DFT results

DFT-r2SCAN run on Bi₂PdO₄ [Pbca, #61] finished: nearest neighbours (Pd–O) = 2.02 Å, nearest neighbours (Bi–O) = 2.12 Å
DFT-r2SCAN run on CaMnAs₂ [P4/nmm, #129] finished: states at the Fermi level = 0.16 per eV per atom
DFT-r2SCAN run on Bi₂Nb₃S₆ [P6₃/mcm, #193] finished: colour CIELAB (L*) = 66, colour CIELAB (a*) = 4, colour CIELAB (b*) = -4, colour CIELAB (C*) = 6
DFT-r2SCAN run on V₃Ru₄Ge [Pmmm, #47] finished: states at the Fermi level = 0.86 per eV per atom